DFT (r2SCAN) gives Co2 Rh3 Ru2 Ti1 (Pmm2) (remark: doubtful: it includes the strain energy of another functional's geometry) a mixing energy relative to Rh₃Co₄Ti and Rh₃Ru₄Ti in the Pmm2 structure of 18.83 meV per atom.